{"compound": "barium lanthanum antimonide (BaLaSb)", "space_group": "I4/mmm, No. 139", "system": "neutral interstitial La (Laᵢ), 30-site supercell", "method": "DFT (PBEsol)", "density of states within about 0.4 eV of the Fermi level [states/eV per atom]": 1.061}
{"compound": "Pd-Au-Sn compound Pd₈AuSn₂", "space_group": "P1̄, No. 2", "system": "Al on the Sn site (Al_Sn), 1/6 substitution", "method": "HSE12", "density of states within about 0.4 eV of the Fermi level [states/eV per atom]": 0.270}
{"compound": "V-Ru-Ni-Ga compound VRuNiGa", "space_group": "I4̄m2, No. 119", "system": "Mn on the Ni site (Mn_Ni), 1/8 substitution", "method": "rev-vdW-DF2", "density of states within about 0.4 eV of the Fermi level [states/eV per atom]": 0.782}
{"compound": "Sr2Cu4GeAs3", "space_group": "C222", "method": "GAM", "density of states within about 0.4 eV of the Fermi level [states/eV per atom]": 0.321}
{"compound": "strontium palladium copper boride (SrPd₃CuB)", "space_group": "P6/mmm, No. 191", "system": "Ag on the Pd site (Ag_Pd), 1/18 substitution", "method": "DFT (r2SCAN)", "density of states within about 0.4 eV of the Fermi level [states/eV per atom]": 0.306}
{"compound": "LaNiN", "space_group": "P42/mmc", "system": "Pd substituting for Ni, 25% Pd", "method": "hybrid DFT (HSE06)", "density of states within about 0.4 eV of the Fermi level [states/eV per atom]": 0.165}
{"compound": "Ba-Pd compound BaPd₅", "space_group": "P6/mmm, No. 191", "system": "Cd on the Pd site (Cd_Pd) (6-fold site), 1/30 substitution", "method": "hybrid DFT (HSE06)", "density of states within about 0.4 eV of the Fermi level [states/eV per atom]": 0.588}
{"compound": "Hf-Ru-Pd-Ga compound HfRuPdGa", "space_group": "I4̄m2, No. 119", "method": "N12", "density of states within about 0.4 eV of the Fermi level [states/eV per atom]": 0.339}
{"compound": "YSb₄Te₇", "space_group": "P3̄m1, No. 164", "system": "Bi on the Sb site (Bi_Sb) (3-fold site), 1/12 substitution", "method": "MS1", "density of states within about 0.4 eV of the Fermi level [states/eV per atom]": 0.382}
{"compound": "In-Sn-Bi compound In₂SnBi₂", "space_group": "C2/m, No. 12", "system": "Tl on the In site (Tl_In) (2-fold site), 1/12 substitution", "method": "DFT (r2SCAN)", "remark": "doubtful", "density of states within about 0.4 eV of the Fermi level [states/eV per atom]": 0.466}
{"compound": "Hf3Ti3Ge2Si", "space_group": "P31m", "system": "neutral Ti vacancy, 27-atom cell", "method": "DFT (r2SCAN)", "density of states within about 0.4 eV of the Fermi level [states/eV per atom]": 0.714}
{"compound": "B11 TiAg", "space_group": "P4/nmm", "system": "Co substituting for Ag, 1 in 16", "method": "DFT (r2SCAN)", "density of states within about 0.4 eV of the Fermi level [states/eV per atom]": 0.529}